{"formula": "a-Ta76Mo19Ni5", "xc": "DFT (r2SCAN)", "remark": "a learned potential made the glass; some cells are partly ordered; this method failed its lab check", "thermal conductivity (electron + phonon) at 100 K [W m-1 K-1]": 2.15, "thermal conductivity (electron + phonon) at 150 K [W m-1 K-1]": 3.06, "thermal conductivity (electron + phonon) at 200 K [W m-1 K-1]": 3.95, "thermal conductivity (electron + phonon) at 250 K [W m-1 K-1]": 4.83, "thermal conductivity (electron + phonon) at 400 K [W m-1 K-1]": 7.50, "thermal conductivity (electron + phonon) at 500 K [W m-1 K-1]": 9.30}
{"formula": "a-Mo50Nb32Ni18", "xc": "DFT (r2SCAN)", "remark": "a learned potential made the glass; some cells are partly ordered; this method failed its lab check", "thermal conductivity (electron + phonon) at 600 K [W m-1 K-1]": 13.9}
{"formula": "a-Ti47Zr27Al26", "xc": "DFT (r2SCAN)", "remark": "a learned potential made the glass; some cells are partly ordered; this method failed its lab check", "thermal conductivity (electron + phonon) at 100 K [W m-1 K-1]": 1.76, "thermal conductivity (electron + phonon) at 150 K [W m-1 K-1]": 2.49, "thermal conductivity (electron + phonon) at 200 K [W m-1 K-1]": 3.17, "thermal conductivity (electron + phonon) at 250 K [W m-1 K-1]": 3.83, "thermal conductivity (electron + phonon) at 400 K [W m-1 K-1]": 5.83, "thermal conductivity (electron + phonon) at 500 K [W m-1 K-1]": 7.19}
{"formula": "a-Zr74Ir26", "xc": "DFT (r2SCAN)", "remark": "a learned potential made the glass; this method failed its lab check", "thermal conductivity (electron + phonon) at 100 K [W m-1 K-1]": 1.94, "thermal conductivity (electron + phonon) at 150 K [W m-1 K-1]": 2.74, "thermal conductivity (electron + phonon) at 200 K [W m-1 K-1]": 3.52, "thermal conductivity (electron + phonon) at 250 K [W m-1 K-1]": 4.29, "thermal conductivity (electron + phonon) at 400 K [W m-1 K-1]": 6.62, "thermal conductivity (electron + phonon) at 500 K [W m-1 K-1]": 8.18}
{"formula": "amorphous Zr62Si26Ti12", "xc": "DFT (r2SCAN)", "remark": "a learned potential made the glass; this method failed its lab check", "thermal conductivity (electron + phonon) at 600 K [W m-1 K-1]": 8.47}
{"formula": "a-Zr56P25Ir14Si5", "xc": "DFT (r2SCAN)", "remark": "a learned potential made the glass; this method failed its lab check", "thermal conductivity (electron + phonon) at 600 K [W m-1 K-1]": 7.06}
{"formula": "a-Ni56Si23Mo21", "xc": "DFT (r2SCAN)", "remark": "a learned potential made the glass; this method failed its lab check", "thermal conductivity (electron + phonon) at 100 K [W m-1 K-1]": 2.07, "thermal conductivity (electron + phonon) at 150 K [W m-1 K-1]": 2.96, "thermal conductivity (electron + phonon) at 200 K [W m-1 K-1]": 3.80, "thermal conductivity (electron + phonon) at 250 K [W m-1 K-1]": 4.61, "thermal conductivity (electron + phonon) at 400 K [W m-1 K-1]": 7.04, "thermal conductivity (electron + phonon) at 500 K [W m-1 K-1]": 8.67}
{"formula": "a-Ni57W43", "xc": "DFT (r2SCAN)", "remark": "a learned potential made the glass; some cells are partly ordered; this method failed its lab check", "thermal conductivity (electron + phonon) at 100 K [W m-1 K-1]": 2.26, "thermal conductivity (electron + phonon) at 150 K [W m-1 K-1]": 3.23, "thermal conductivity (electron + phonon) at 200 K [W m-1 K-1]": 4.16, "thermal conductivity (electron + phonon) at 250 K [W m-1 K-1]": 5.08, "thermal conductivity (electron + phonon) at 400 K [W m-1 K-1]": 7.85, "thermal conductivity (electron + phonon) at 500 K [W m-1 K-1]": 9.72}
{"formula": "a-W76Al24", "xc": "DFT (r2SCAN)", "remark": "a learned potential made the glass; some cells are partly ordered; this method failed its lab check", "thermal conductivity (electron + phonon) at 600 K [W m-1 K-1]": 9.29}
{"formula": "a-W0.8La0.2", "xc": "DFT (r2SCAN)", "remark": "a learned potential made the glass; the alloy has partly unmixed; this method failed its lab check", "thermal conductivity (electron + phonon) at 600 K [W m-1 K-1]": 10.3}
{"formula": "melt-quenched amorphous B40Mo31W19Ti10", "xc": "DFT (r2SCAN)", "remark": "a learned potential made the glass; this method failed its lab check", "thermal conductivity (electron + phonon) at 100 K [W m-1 K-1]": 1.75, "thermal conductivity (electron + phonon) at 150 K [W m-1 K-1]": 2.53, "thermal conductivity (electron + phonon) at 200 K [W m-1 K-1]": 3.28, "thermal conductivity (electron + phonon) at 250 K [W m-1 K-1]": 4.01, "thermal conductivity (electron + phonon) at 400 K [W m-1 K-1]": 6.22, "thermal conductivity (electron + phonon) at 500 K [W m-1 K-1]": 7.71}
{"formula": "a-W0.5Ni0.25P0.25", "xc": "DFT (r2SCAN)", "remark": "a learned potential made the glass; this method failed its lab check", "thermal conductivity (electron + phonon) at 600 K [W m-1 K-1]": 8.54}
{"formula": "melt-quenched amorphous Mo44B40N10W6", "xc": "DFT (r2SCAN)", "remark": "a learned potential made the glass; this method failed its lab check", "thermal conductivity (electron + phonon) at 600 K [W m-1 K-1]": 9.51}
{"formula": "amorphous Ti53Si32Cu15", "xc": "DFT (r2SCAN)", "remark": "a learned potential made the glass; this method failed its lab check", "thermal conductivity (electron + phonon) at 600 K [W m-1 K-1]": 7.90}
{"formula": "a-Ti65P18Al17", "xc": "DFT (r2SCAN)", "remark": "a learned potential made the glass; this method failed its lab check", "thermal conductivity (electron + phonon) at 100 K [W m-1 K-1]": 1.70, "thermal conductivity (electron + phonon) at 150 K [W m-1 K-1]": 2.43, "thermal conductivity (electron + phonon) at 200 K [W m-1 K-1]": 3.08, "thermal conductivity (electron + phonon) at 250 K [W m-1 K-1]": 3.71, "thermal conductivity (electron + phonon) at 400 K [W m-1 K-1]": 5.55, "thermal conductivity (electron + phonon) at 500 K [W m-1 K-1]": 6.78}
{"formula": "a-Ni54Si27Zr19", "xc": "DFT (r2SCAN)", "remark": "a learned potential made the glass; this method failed its lab check", "thermal conductivity (electron + phonon) at 600 K [W m-1 K-1]": 8.10}
{"formula": "a-Ni60Hf31Ta9", "xc": "DFT (r2SCAN)", "remark": "a learned potential made the glass; some cells are partly ordered; this method failed its lab check", "thermal conductivity (electron + phonon) at 600 K [W m-1 K-1]": 8.97}
{"formula": "amorphous Mo63Si37", "xc": "DFT (r2SCAN)", "remark": "a learned potential made the glass; this method failed its lab check", "thermal conductivity (electron + phonon) at 100 K [W m-1 K-1]": 1.97, "thermal conductivity (electron + phonon) at 150 K [W m-1 K-1]": 2.79, "thermal conductivity (electron + phonon) at 200 K [W m-1 K-1]": 3.56, "thermal conductivity (electron + phonon) at 250 K [W m-1 K-1]": 4.31, "thermal conductivity (electron + phonon) at 400 K [W m-1 K-1]": 6.54, "thermal conductivity (electron + phonon) at 500 K [W m-1 K-1]": 8.05}
{"formula": "a-Ni50B33W17", "xc": "DFT (r2SCAN)", "remark": "a learned potential made the glass; this method failed its lab check", "thermal conductivity (electron + phonon) at 100 K [W m-1 K-1]": 1.91, "thermal conductivity (electron + phonon) at 150 K [W m-1 K-1]": 2.73, "thermal conductivity (electron + phonon) at 200 K [W m-1 K-1]": 3.49, "thermal conductivity (electron + phonon) at 250 K [W m-1 K-1]": 4.24, "thermal conductivity (electron + phonon) at 400 K [W m-1 K-1]": 6.44, "thermal conductivity (electron + phonon) at 500 K [W m-1 K-1]": 7.90}
{"formula": "a-Ta38Ni26B22W14", "xc": "DFT (r2SCAN)", "remark": "a learned potential made the glass; this method failed its lab check", "thermal conductivity (electron + phonon) at 100 K [W m-1 K-1]": 1.76, "thermal conductivity (electron + phonon) at 150 K [W m-1 K-1]": 2.49, "thermal conductivity (electron + phonon) at 200 K [W m-1 K-1]": 3.21, "thermal conductivity (electron + phonon) at 250 K [W m-1 K-1]": 3.91, "thermal conductivity (electron + phonon) at 400 K [W m-1 K-1]": 6.02, "thermal conductivity (electron + phonon) at 500 K [W m-1 K-1]": 7.45}
{"formula": "melt-quenched amorphous W0.6Si0.2N0.2", "xc": "DFT (r2SCAN)", "remark": "a learned potential made the glass; this method failed its lab check", "thermal conductivity (electron + phonon) at 100 K [W m-1 K-1]": 1.45, "thermal conductivity (electron + phonon) at 150 K [W m-1 K-1]": 2.03, "thermal conductivity (electron + phonon) at 200 K [W m-1 K-1]": 2.58, "thermal conductivity (electron + phonon) at 250 K [W m-1 K-1]": 3.14, "thermal conductivity (electron + phonon) at 400 K [W m-1 K-1]": 4.87, "thermal conductivity (electron + phonon) at 500 K [W m-1 K-1]": 6.07}
{"formula": "melt-quenched amorphous Ta50N28B22", "xc": "DFT (r2SCAN)", "remark": "a learned potential made the glass; this method failed its lab check", "thermal conductivity (electron + phonon) at 600 K [W m-1 K-1]": 6.38}
{"formula": "a-W68Ta21Si11", "xc": "DFT (r2SCAN)", "remark": "a learned potential made the glass; this method failed its lab check", "thermal conductivity (electron + phonon) at 600 K [W m-1 K-1]": 9.81}
{"formula": "a-Nb0.7Ge0.3", "xc": "DFT (r2SCAN)", "remark": "a learned potential made the glass; this method failed its lab check", "thermal conductivity (electron + phonon) at 600 K [W m-1 K-1]": 9.36}